DFT results

Cd$_2$PbSeTe$_2$ [P3m1] by DFT-r2SCAN => V/N 36.4 Å^3/atom
NbSi$_2$O$_6$ [P$\bar{3}$1m], -0.75% strain applied along the [0001] axis by PET-MAD-S 1.6 (machine-learned potential) => strain energy 0.438 meV per atom, stress along the uniaxial loading direction (positive for tension) -2.176 GPa